rhombohedral CdSbO₃ (R3), neutral vacant antimony site (Va_{Sb}) (site 1 of 2), relative to the pure elements, supercell of 30 atoms
functional: r2SCAN+rVV10
remark: doubtful: it includes the strain energy of another functional's geometry
formation energy E_f: 2.26 eV

monoclinic Zn₄MgS₃Te₂ (Cm), neutral vacant tellurium site (Va_{Te}) (next to 1 Mg and 3 Zn), relative to the pure elements, supercell of 30 atoms
functional: PET-OMat-S (machine-learned potential)
formation energy E_f: 2.48 eV

triclinic MnAgLi₂Cl₆ (P1), neutral manganese-on-lithium antisite defect (Mn_{Li}) (site 2 of 2), relative to the pure elements, supercell of 30 atoms
functional: r2SCAN
formation energy E_f: 0.01 eV

hexagonal Al₅GaSrBa₄ (P6̄m2), neutral vacant gallium site (Va_{Ga}), relative to the pure elements, supercell of 44 atoms
functional: PBEsol
formation energy E_f: 0.72 eV